First-principles data

## Al2Mg in P6_3/mmc
r²SCAN results
electron occupation of the 3p subshell per aluminum atom: 2.5
centre of gravity of the occupied Al 3p states with respect to the Fermi energy: -3.82 eV

## TiTl2Br5Cl in I4mm
r2SCAN+rVV10 shifted to the HSE06 gap results
computed optical absorption onset relative to E_g: 0.14 eV
direct absorption edge (α = 10 μm⁻¹): 3.02 eV
α_dir(589 nm): 0.00 per μm
ideal solar cell efficiency η (thickness L = 0.5 μm, direct absorption): 10.3 %

## Zn2Pt3Mg in P4/mmm
r²SCAN results
E_form: -0.73 eV/atom

## CsHoCdTe3 in Cmcm
r2SCAN+rVV10 results
B/G: 1.50
longitudinal sound velocity v_L: 2.66 km s⁻¹
shear sound velocity: 1.58 km s⁻¹
average sound velocity: 1.75 km s⁻¹
Debye temperature: 157 K
minimum lattice contribution to the thermal conductivity: 0.29 W/mK

## GaCa2GeN in P2_1/m
r²SCAN results
B/G: 1.43
longitudinal sound velocity v_L: 5.51 km s⁻¹
shear sound velocity: 3.32 km s⁻¹
average sound velocity: 3.67 km s⁻¹
Debye temperature: 401 K
minimum lattice contribution to the thermal conductivity: 0.91 W/mK

## Ba2PdCmO6 in Fm-3m
r²SCAN results
bare Drude plasma energy: 2.32 eV
energy of the lowest-lying plasmon: 12.13 eV
opaque-surface solar absorptance α_sol: 70 %
visible transmittance T_vis at a film thickness of 10 nm: 82 %
average interband contribution to Im(ε) in the 800–2500 nm range: 6.3

## Rh5Zn2Al in I4/mmm
r²SCAN results
interband imaginary permittivity ε″ at 0.5 eV: 79
interband imaginary permittivity ε″ at 0.75 eV: 49
interband imaginary permittivity ε″ at 1 eV: 44
interband imaginary permittivity ε″ at 1.25 eV: 56
interband imaginary permittivity ε″ at 1.5 eV: 48
interband imaginary permittivity ε″ at 2 eV: 29

## Al4Ga5Zn in C2/m
r²SCAN results
volume-normalised absorption cross-section of a small spherical particle in water over 400–700 nm: 4.3 μm²/μm³
volume-normalised absorption cross-section of a small spherical particle in water over 700–1350 nm: 1.6 μm²/μm³